Calculated properties

Crystal & Symmetry & Case & Theory & Remark & Result \\
\hline
amorphous InGaZnO4 with 6.9 OH per nm² & - & O atom (in C5H8InO3; bonded to H and In, and to In of the surface; donating an H bond to O) of the adsorbed product of the step O-In(acac)2* + H2O → O-In(OH)(acac)* + Hacac (earlier: In(acac)3 binds at O-H and loses acac as Hacac), coverage 0.86 per nm² & r²SCAN ΔSCF on r²SCAN+rVV10 geometries & its lab check passed, but had no case like this; one small patch, and a learned potential made the glass; the surface is metastable, as it has a lower form; the product may have lower forms & O 1s BE (vs. E$_{vac}$ of the adsorbate-free surface, one-point calibration to experiment) 535.53 eV; binding energy offset of the oxygen 1s photoemission peak from the substrate's own peak 0.99 eV; O 1s BE shift from the substrate line (initial-state part only) -0.12 eV; screening component of the substrate-referenced oxygen 1s binding-energy shift 1.11 eV \\
low quartz (silicon dioxide) & - & hafnium–magnesium defect pair (Hf$_{\mathrm{Si}}$–Mg$_{\mathrm{Si}}$), charge -1, spin 1/2, about C1 symmetry, nucleus: Mg with 4 O at 1.83 to 2.03 Å, part of the defect, 2.03 Å from the atom with the most spin & PBEsol on HSE06 geometries & HSE06, which gave the structure, may spread the hole too far & ²⁵Mg quadrupolar coupling constant C$_{Q}$ -20.4 MHz; N↑ − N↓ in the atom's Voronoi cell -0.005 electrons \\
aqueous oxidation of the Si-Ge bond in SiH$_{2}$(OH)-GeH$_{3}$, a cluster model of SiGe, by peracetic acid with HF & - & 3 extra waters included explicitly, relative to the preassociated etchant at 1 M, multistep oxidation path & ωB97M-V/SMD//B3LYP-D4 & this method missed its lab check & free energy of the product complex with respect to the isolated reactants at 25 °C -447.1 kJ mol⁻¹ \\
bare monoclinic HfO$_{2}$ ($\bar{1}$11) slab & - & band of the symmetric C-H stretch of CH3 bonded to N (the higher in wavenumber of 2 such; 2 modes per cell) at the reacting site after the step SiMe2(NMe2)2 → SiMe2(NMe2)* + NMe2*, 1.3 nm² per periodic cell & GGA-PBEsol & not checked against measurements; the product may have lower forms; rough, from few k-points & total in-plane IR intensity per cell (both components added) 39 km/mol \\
4H-SiC(0001) with a monolayer of H (one on each outermost Si atom) & - & etch step (*C)3Si• + SF4(g) → (*C)3SiF + SF3(g) (the dangling bond taking F from SF4), A$_{cell}$ = 0.98 nm² & r²SCAN+rVV10 & a structure isn't fully relaxed; on the hexagonally stacked one of this polytype's two terraces & vacuum-referenced energy of the slab's highest occupied state after reaction and desorption of any volatile product -6.31 eV; E$_{LUMO}$ of the reacted slab (E$_{vac}$ = 0, any gas product removed) -3.49 eV; dipole moment change Δμ$_{z}$ per cell (z pointing out of the surface, after minus before the step, any volatile product removed) -0.10 e Å \\
hexagonal V$_{2}$AlC (vanadium aluminium carbide) & P6$_{3}$/mmc, hexagonal & interstitial oxygen atom (O$_{\mathrm{i}}$), lowest-energy site, O coordinated by 3 Al and 2 V, O from H$_{2}$O with H$_{2}$ as by-product & r²SCAN+rVV10 on rescaled r²SCAN geometries & not checked against measurements & heat of solution without zero-point correction -0.96 eV; impurity solution energy after r2SCAN zero-point correction -1.17 eV \\
near-surface diffusion of atomic F into the Ir(111) slab & - & the most weakly bound atom of an adsorbed layer of 10.3 F atoms/nm² (6 per cell), with the others left on the surface, from its most stable site on the surface to that 2.15 to 4.3 Å deep & r²SCAN+rVV10 + harmonic transition-state theory on rescaled rev-vdW-DF2 geometries and vibrations & not checked against measurements; rough, as the saddle is mainly a motion of other atoms; the saddle leads to a state with a displaced host atom & log₁₀(k/s⁻¹) at 200 °C -54.3; log₁₀(k/s⁻¹) at 300 °C -42.6; log₁₀(k/s⁻¹) at 400 °C -34.5 \\
interstitial B in amorphous Mo$_{2}$C & - & relaxed from the largest voids, site-averaged & r²SCAN & this method missed its lab check; a learned potential made the glass; single hops understate the barrier to diffusion & migration barrier of the lowest-energy single hop, relative to its starting site 0.80 eV; dissolution energy at the saddle point of the lowest-barrier hop, relative to bulk B 0.71 eV \\